First-principles data

HgZnTe2 (space group P-4m2) by DFT (PBE) => wavenumber of the lowest-lying optical phonon at the Brillouin zone centre (negative if imaginary) 29.73 cm^-1
K2TiF6 (potassium hexafluorotitanate) (space group P-3m1) by DFT (PBEsol) (remark: doubtful) => conduction-band effective mass 9.19 mₑ
Pb2CGe (space group Pmn21) by TPSS => average DOS within approximately ±0.2 eV of the Fermi level 0.136 states/eV per atom
NbTaMgO6 (space group P-421m), +3% biaxial strain parallel to (100), zero out-of-plane strain by DFT (PBEsol) => hole effective mass (harmonic mean over directions) 2.130 mₑ, E_strained − E_unstrained 26.12 meV per atom, half-trace of the in-plane stress tensor (compression negative) 11.50 GPa
SnZrCo2H6 (space group Amm2), FM by optB86b-vdW => net spin moment 0.03 Bohr magnetons per atom
HgSnSeTe (space group Pm) by DFT (PBEsol) => volume per atom 27.0 Å^3/atom
AlRh4Zr2Sb (space group R-3m) by DFT-LDA (remark: doubtful: it includes the strain energy of another functional's geometry) => formation enthalpy -0.84 eV atom⁻¹
MnAgAl2 (space group P4/mmm), on the lattice of MnNiAl2 by DFT-LDA => average DOS within approximately ±0.2 eV of the Fermi level 0.494 states/eV per atom, Fermi-surface average of vF 3.999 10⁵ m/s, spin polarization near the Fermi level -41.84 %, largest local spin magnetic moment μ_spin 1.157 μB